Task: estimate the HSE06 result for Cu2CaSiSe4 (space group I-42m).
Answer: mass density 4.516 g/cm³, ⟨d_NN⟩ 2.400 Å, unit-cell parameter a 6.172 Å, unit cell dimension c 9.870 Å and average nearest-neighbor distance at the 4-coordinate Ca site 2.876 Å

Q: What does HSEsol give for ordered CaS0.25Se0.75 (space group P4/mmm) (on the lattice of Sr4SSe3)?
A: The calculated band gap E_g is 3.3 eV.

Task: estimate the r²SCAN result for Ta10NbV (space group C2/m).
Answer: atomic volume 18 Å3/atom

Q: What does r²SCAN give for Ta2RuNiSn2 (space group I-42d)?
A: The average electron effective mass is 0.65 m0.